rhombohedral CoPd (space group R-3m), periodic 1/1 multilayer by DFT (PBE) => resistivity times mean free path, ρλ (mean over directions) 6.498 10⁻¹⁶ Ω m², resistivity times mean free path, ρλ (in the basal plane) 5.941 10⁻¹⁶ Ω m², resistivity times mean free path, ρλ (along c) 8.002 10⁻¹⁶ Ω m²